First-principles data

| Compound | System | Theory | Remark | O 1s XPS binding energy shift (initial-state approximation) referenced to the mean of all O sites in the defect-free film [eV] | Change in the atom's initial-state O 1s binding energy on introducing the defect [eV] |
|---|---|---|---|---|---|
| non-crystalline InGaZnO₄ | O atom (bonded to 4 Zn; 3.28 Å from the defect) at an O vacancy (charge +2; the missing O was bonded to 1 In, 1 Ga and 1 Zn; nearest metals Zn at 2.3 Å, In at 2.6 Å, Ga at 2.7 Å, Zn at 3.2 Å and In at 3.4 Å) | DFT-r2SCAN | not checked against measurements; a learned potential made the glass; without the cell's charged background, about 0.2 eV higher per unit of positive charge; with the core hole its sign may differ | -0.17 | 0.03 |